Crystal & Case & Functional & Remark & Result \\
\hline
OH-terminated α-cristobalite SiO2(101) bearing 4.9 single Si–OH groups per square nanometer & C atom (in CF2; bonded to 2 F, and to O and Si of the surface) of reacted CF2 (turned into CHF2O (with OH from the slab, on Si)), areal coverage of 0.61 per square nanometer & HSE06 ΔSCF on r2SCAN+rVV10 geometries & not checked against measurements; other products may be lower & shift in C 1s core ionisation energy relative to carbon attached to 2 F in CF2 gas -2.34 eV \\
uncovered (110) face of molybdenum & C atom (in C2H5S; bonded to 3 H and C) of the adsorbed product of the step EtSH → SEt* + H* (EtSH dissociates at a bond to H), areal coverage of 0.89 per square nanometer & r2SCAN ΔSCF on r2SCAN+rVV10 geometries & not checked against measurements; the product may have lower forms & core-level C 1s binding-energy shift (relative to C bonded to 3 H and C in gaseous EtSH, after adding the adsorbate-free surface's work function) -1.10 eV; initial-state part of the C 1s shift (relative to C bonded to 3 H and C in gaseous EtSH, after adding the adsorbate-free surface's work function) 0.86 eV; final-state (screening) part of the C 1s shift (relative to C bonded to 3 H and C in gaseous EtSH, after adding the adsorbate-free surface's work function) -1.96 eV \\
hydroxylated (-111) surface of monoclinic HfO2 with 2.3 terminal and 2.3 bridging OH groups per nm² & C atom (in C6H16HfN2; bonded to 3 H and C; C-C 1.53 Å) of the adsorbed product of the step O-H* + O-Hf(NEtMe)3* → (O)2Hf(NEtMe)2* + HNEtMe (earlier: Hf(NEtMe)4 binds at O-H and loses NEtMe as HNEtMe), areal coverage of 0.76 per square nanometer & HSE06 ΔSCF on r2SCAN+rVV10 geometries & not checked against measurements; the product may have lower forms & C 1s core-level shift vs. C bound to 3 H and another C in gas-phase TEMAH -0.57 eV \\
Ru(0001), with a quarter layer of O in hcp hollows (2×2) & C atom (bonded to O and 2 C, and to Ru of the surface) of intact adsorbed hexafluoroacetylacetone (enol), coverage 0.99 per nm² & PBEsol ΔSCF on r2SCAN+rVV10 geometries & not checked against measurements & core-level C 1s binding-energy shift (relative to C bonded to O and 2 C in gaseous Hhfac, 1.23, 1.43 and 1.54 Å from its heavy neighbours, after adding the adsorbate-free surface's work function) -3.48 eV \\
bare α-Al2O3(0001) & C atom (bonded to 3 H and C; one of 6 alike) of intact adsorbed SiH2(NHtBu)2, coverage 0.73 per nm² & r2SCAN ΔSCF on r2SCAN+rVV10 geometries & not checked against measurements; partly dissociated, with a bond stretched by over 18%; a bond of the surface opens & core-level C 1s binding-energy shift (relative to C bonded to 3 H and C in gaseous SiH2(NHtBu)2) -0.45 eV; initial-state part of the C 1s shift (relative to C bonded to 3 H and C in gaseous SiH2(NHtBu)2) 0.33 eV; final-state (screening) part of the C 1s shift (relative to C bonded to 3 H and C in gaseous SiH2(NHtBu)2) -0.78 eV \\